YCuAu4Ga2 in R-3m
functional: r²SCAN
absorption of a small sphere in water (400 to 700 nm): 22 μm²/μm³
absorption of a small sphere in water (700 to 1350 nm): 2.6 μm²/μm³

cubic YMgRh4 in F-43m
functional: r²SCAN
absorption of a small sphere in water (400 to 700 nm): 16 μm²/μm³
absorption of a small sphere in water (700 to 1350 nm): 3.0 μm²/μm³

orthorhombic CrFeB2 in Pmc21
functional: r²SCAN
absorption of a small sphere in water (400 to 700 nm): 14 μm²/μm³
absorption of a small sphere in water (700 to 1350 nm): 4.0 μm²/μm³

hexagonal Mg3IrPd2Ga3 in P-62m
functional: r²SCAN
absorption of a small sphere in water (400 to 700 nm): 22 μm²/μm³
absorption of a small sphere in water (700 to 1350 nm): 4.3 μm²/μm³

tetragonal Sc3TiCo4 in P4/mmm
functional: r²SCAN
absorption of a small sphere in water (400 to 700 nm): 10 μm²/μm³
absorption of a small sphere in water (700 to 1350 nm): 6.8 μm²/μm³

orthorhombic Fe6AlSi5 in Immm
functional: r²SCAN
absorption of a small sphere in water (400 to 700 nm): 11 μm²/μm³
absorption of a small sphere in water (700 to 1350 nm): 5.0 μm²/μm³

Zr2AgAl3 in R-3m
functional: r²SCAN
absorption of a small sphere in water (400 to 700 nm): 14 μm²/μm³
absorption of a small sphere in water (700 to 1350 nm): 5.7 μm²/μm³

MgPd6Sb2 in P-62m
functional: r²SCAN
absorption of a small sphere in water (400 to 700 nm): 21 μm²/μm³
absorption of a small sphere in water (700 to 1350 nm): 4.5 μm²/μm³

Ba2Sr3Pd2 in C2/m
functional: r²SCAN
absorption of a small sphere in water (400 to 700 nm): 37 μm²/μm³
absorption of a small sphere in water (700 to 1350 nm): 7.8 μm²/μm³

rhombohedral SrCu3S3 in R-3
functional: r²SCAN
absorption of a small sphere in water (400 to 700 nm): 2.8 μm²/μm³
absorption of a small sphere in water (700 to 1350 nm): 16 μm²/μm³

monoclinic IrPd3B2 in Pm
functional: r²SCAN
absorption of a small sphere in water (400 to 700 nm): 18 μm²/μm³
absorption of a small sphere in water (700 to 1350 nm): 6.2 μm²/μm³

Ca2LaBi5 in I4/mmm
functional: r2SCAN+rVV10
absorption of a small sphere in water (400 to 700 nm): 16 μm²/μm³
absorption of a small sphere in water (700 to 1350 nm): 6.1 μm²/μm³

orthorhombic Ti4ZnGa3 in Fmmm
functional: r²SCAN
absorption of a small sphere in water (400 to 700 nm): 16 μm²/μm³
absorption of a small sphere in water (700 to 1350 nm): 6.7 μm²/μm³

Ca2Pt7InP3 in I-4m2
functional: r²SCAN
absorption of a small sphere in water (400 to 700 nm): 18 μm²/μm³
absorption of a small sphere in water (700 to 1350 nm): 3.9 μm²/μm³

tetragonal Sc2IrAgC in P4/mmm
functional: r²SCAN
absorption of a small sphere in water (400 to 700 nm): 20 μm²/μm³
absorption of a small sphere in water (700 to 1350 nm): 6.5 μm²/μm³

monoclinic Sr3Ir4Zn2 in C2/m
functional: r²SCAN
absorption of a small sphere in water (400 to 700 nm): 15 μm²/μm³
absorption of a small sphere in water (700 to 1350 nm): 6.4 μm²/μm³

orthorhombic Ca2AuGe2Si in Fmmm
functional: r²SCAN
absorption of a small sphere in water (400 to 700 nm): 10 μm²/μm³
absorption of a small sphere in water (700 to 1350 nm): 6.8 μm²/μm³

orthorhombic In3Sb in Pmmm
functional: r2SCAN+rVV10
absorption of a small sphere in water (400 to 700 nm): 5.4 μm²/μm³
absorption of a small sphere in water (700 to 1350 nm): 1.4 μm²/μm³

Y4AuGe8 in Pmm2
functional: r²SCAN
absorption of a small sphere in water (400 to 700 nm): 15 μm²/μm³
absorption of a small sphere in water (700 to 1350 nm): 4.6 μm²/μm³

orthorhombic Sr2Au2Ge3 in Cmcm
functional: r²SCAN
absorption of a small sphere in water (400 to 700 nm): 13 μm²/μm³
absorption of a small sphere in water (700 to 1350 nm): 7.9 μm²/μm³

tetragonal BaIr2Sn2 in I4/mmm
functional: r²SCAN
absorption of a small sphere in water (400 to 700 nm): 16 μm²/μm³
absorption of a small sphere in water (700 to 1350 nm): 7.3 μm²/μm³

trigonal Ti3VGe2C2 in P3m1
functional: r²SCAN
absorption of a small sphere in water (400 to 700 nm): 13 μm²/μm³
absorption of a small sphere in water (700 to 1350 nm): 6.1 μm²/μm³

orthorhombic Sr2Pd5Si4 in Cmce
functional: r²SCAN
absorption of a small sphere in water (400 to 700 nm): 24 μm²/μm³
absorption of a small sphere in water (700 to 1350 nm): 7.9 μm²/μm³

orthorhombic Y2IrAuIn4 in Amm2
functional: r²SCAN
absorption of a small sphere in water (400 to 700 nm): 15 μm²/μm³
absorption of a small sphere in water (700 to 1350 nm): 5.1 μm²/μm³

tetragonal La2Ir3PdSn4 in P-4m2
functional: r²SCAN
absorption of a small sphere in water (400 to 700 nm): 21 μm²/μm³
absorption of a small sphere in water (700 to 1350 nm): 7.2 μm²/μm³

orthorhombic Y2RuIrZn in Imm2
functional: r²SCAN
absorption of a small sphere in water (400 to 700 nm): 14 μm²/μm³
absorption of a small sphere in water (700 to 1350 nm): 5.4 μm²/μm³

orthorhombic Sc6AgZn5 in Cmmm
functional: r²SCAN
absorption of a small sphere in water (400 to 700 nm): 19 μm²/μm³
absorption of a small sphere in water (700 to 1350 nm): 8.5 μm²/μm³

La4GeTeSe2 in P2/m
functional: r2SCAN+rVV10
absorption of a small sphere in water (400 to 700 nm): 16 μm²/μm³
absorption of a small sphere in water (700 to 1350 nm): 15 μm²/μm³

orthorhombic Mg2ZnSn2 in Ibam
functional: r²SCAN
absorption of a small sphere in water (400 to 700 nm): 8.8 μm²/μm³
absorption of a small sphere in water (700 to 1350 nm): 4.8 μm²/μm³

tetragonal La3Cu2 in P4/mbm
functional: r²SCAN
absorption of a small sphere in water (400 to 700 nm): 24 μm²/μm³
absorption of a small sphere in water (700 to 1350 nm): 3.7 μm²/μm³

orthorhombic Sc6Ru5Sb in Immm
functional: r²SCAN
absorption of a small sphere in water (400 to 700 nm): 14 μm²/μm³
absorption of a small sphere in water (700 to 1350 nm): 5.9 μm²/μm³

monoclinic NiBi3 in P21/m
functional: r2SCAN+rVV10
absorption of a small sphere in water (400 to 700 nm): 12 μm²/μm³
absorption of a small sphere in water (700 to 1350 nm): 4.0 μm²/μm³